DFT results

Formula; Case; Functional; Mean antimony–carboxyl oxygen bond length [Å]; ⟨r(Sb–O_OH)⟩ [Å]; Mean Sb–O(aqua) distance [Å]; no. of H-bonds donated to outer H₂O; Number of solute–outer water hydrogen bonds with the solute as acceptor
[Sb(C2H3O2)2(OH)(H2O)] in aqueous solution; "seesaw, singlet, ligand bound by 2 carboxyl O; ligand, in any protonation state: acetate"; B3LYP-D4/C-PCM with 12 explicit outer waters; 2.147; 2.002; 2.404; 3; 5